DFT results

| formula | space group | case | experiment | theory | remark | result |
|---|---|---|---|---|---|---|
| NbWMn4 | P-3m1 | biaxially strained by +3% in the (0001) plane, cell otherwise fixed | - | DFT-PBEsol | - | E_strain 43.37 meV per atom; mean in-plane normal stress in the tension-positive convention 17.42 GPa |
| GdHfN2 | R-3m | - | - | PET-OMat-S (machine-learned potential) | - | elastic stiffness constant C44 151.7 GPa; isotropic Poisson ratio (VRH) 0.208; vL (polycrystal) 5.727 km/s; transverse acoustic velocity vT in polycrystalline form 3.477 km/s; ΘD (elastic) 484.0 K |
| Cu2ZnGaTe4 | I-4 | - | - | DFT-r2SCAN | - | volume per atom 26.9 A^3/atom |
| SmFe2C2 | I4/mmm | (100) biaxial strain, ε = +1.5% | - | MACE-MPA-0 (machine-learned potential) | - | E_strain 5.344 meV per atom; mean in-plane normal stress in the tension-positive convention 4.794 GPa |
| ordered Hf0.75Zr0.25O2 | Cc | - | - | DFT-PBEsol | - | hole effective mass (harmonic mean over directions) 1.028 m0; total energy with respect to the Pm-ordered phase -0.077 meV per atom |
| Sb4N6S | Pnnm | - | - | TASK | - | hole effective mass (harmonic mean over directions) 2.608 m0 |
| C10H2CuF12O4 | P-1 | under an applied pressure of 3 GPa | - | rVV10 | - | magnetic moment per atom 0.03 μ_B/atom |
| K2TiBr4I2 | C2/m | - | - | SCAN | - | absorption edge at α = 10 μm⁻¹ 1.659 eV; reflectance at 589 nm 15.40 %; optical constant n at 589 nm 1.932; k at 589 nm 0.733; optical constant n at 193 nm 1.763; k at 193 nm 0.259 |
| PtSSe | R3m | R3m chemical order, 12% hetero-pairs | - | PET-OMat-S (machine-learned potential) | doubtful: it includes the strain energy of another functional's geometry | total energy with respect to the R-3m configuration with 25% unlike-atom pairs -3.359 meV per atom |
| CSe2 | P42/mnm | at 2 GPa | - | DFT (LDA) | - | computed electronic band gap 1.81 eV |
| Ti5RuFe4 | P4/mmm | - | - | DFT (LDA) | doubtful: it includes the strain energy of another functional's geometry | formation energy from the elements -0.55 eV atom⁻¹ |
| Nb2RuMo | P4/mmm | - | - | DFT-PBEsol | doubtful: differences from other cells or methods may come from unequal k-meshes, smearings or other settings | arithmetic mean of the Voigt and Reuss shear moduli 98.64 GPa; polycrystalline Young's modulus (Hill) 261.1 GPa; elastic stiffness constant C11 421.1 GPa; elastic stiffness constant C12 170.8 GPa; elastic stiffness constant C13 150.9 GPa; elastic stiffness constant C33 432.9 GPa |
| gamma-MgH2 | - | +1.6% strain along [010], no Poisson relaxation | - | TM | - | effective mass of electrons 0.55 m0 |
| Ti2W5 | C2/m | - | - | DFT-HSE06 | - | computed electronic band gap 0.00 eV |
| CuSnSb | F-43m | - | - | PET-OMAD-S (machine-learned potential) | without LO-TO splitting | top zone-centre optical mode 112 cm⁻¹ |
| BaCaTi2O6 | Pmm2 | -1.2% biaxial strain in the (100) plane | - | DFT-HSE06 | - | d_max from Ca to its first coordination shell 2.894 angstrom |
| MgCdZnSnS4 | I-4 | - | - | DFT-HSE06 | - | computed minimum vertical band gap 2.541 eV |
| Sr4Cd5La | P4/mmm | - | - | MACE-MPA-0 (machine-learned potential) | - | elastic stiffness constant C44 21.95 GPa; isotropic Poisson ratio (VRH) 0.239; vL (polycrystal) 3.091 km/s; transverse acoustic velocity vT in polycrystalline form 1.810 km/s; ΘD (elastic) 186.1 K |
| ordered WS0.75Se1.25 | Pm | biaxially strained by +1.6% in the (001) plane, cell otherwise fixed | - | MS2 | - | effective mass of electrons 0.46 m0 |
| CuTa2O6 | P42/mnm | -4.5% uniaxial strain along [110] | - | PBE0 | - | maximum local spin moment 0.800 μB |
| ordered Hf0.5Zr0.5Si | P4/mmm | ε_[100] = +2%, uniaxial | - | SevenNet-l3i5 (machine-learned potential) | - | volume per atom 19.6 A^3/atom |
| Nb2MoAl | Fm-3m | - | - | SOGGA11 | - | lowest ω_opt(Γ) (< 0 if imaginary) 90.64 cm⁻¹ |
| Bi2Sb2STe5 | - | atomically thin sheet | - | DFT (LDA) | doubtful: it includes the strain energy of another functional's geometry | formation energy from the elements -0.15 eV atom⁻¹ |
| CuAl2-type FeSn2 | - | (001) biaxial strain, ε = -0.8% | unstrained FeSn2 (C16 (CuAl2 type), I4/mcm): ordered moment 1.64 μB (for Fe, 5 K) | r2SCAN+rVV10 | - | D(E) averaged from about 0.2 eV below to about 0.2 eV above EF 0.431 states/eV per atom; electron spin polarization in an energy window around EF -1.36 %; maximum local spin moment 2.289 μB |